According to PBEsol on HSE06 geometries, Li on Ga's site next to N on O's site in β-Ga2O3 in C2/m (charge +2, spin 1/2, on the Ga site with 4 O at a mean 1.84 Å and the O site with 3 Ga at a mean 1.87 Å, about C1 symmetry, nucleus: Ga with 6 O at 1.91 to 2.17 Å, 3.03 Å from the atom with the most spin) has a ⁶⁹Ga quadrupolar coupling constant CQ of -14.9 MHz and a Voronoi spin population of the atom of 0.011 electrons.
According to r2SCAN on HSE06 geometries, the B-Be pair (B_{Ga}–Be_{i}) in GaN (charge +1, spin 1/2, about Cs symmetry, nucleus: Ga with 4 N at 1.93 to 2.08 Å, 2.5 Å from the atom with the most spin, mean of 2 alike) (remark: this charge is never the stable one) has a ⁶⁹Ga quadrupolar coupling constant CQ of 29.6 MHz and a Voronoi spin population of the atom of 0.033 electrons.